Computed values

Q: What does r2SCAN+U give for juangodoyite Na2Cu(CO3)2 [P21/c]?
A: The energy above the ground-state hull is 0.0 meV atom⁻¹ and the mass density is 3.01 g/cc.
As measured, Na2Cu(CO3)2 (P21/c) has a density of 2.984 g/cm³ (juangodoyite, powder, calculated from X-ray cell).

Task: estimate the r2SCAN+U+rVV10 shifted to the HSE06 gap result for MnAlCl5 [C2/c].
Answer: refractive index nearly perpendicular to (100) at a wavelength of 589 nm 1.72, refractive index along the b axis at 589 nm 1.73 and refractive index n for 589 nm light polarised at 9° to the c axis 1.76
In experiments on MnAlCl5 (phase not stated), the refractive index is 1.785 (single crystal, at 589 nm, greatest principal value).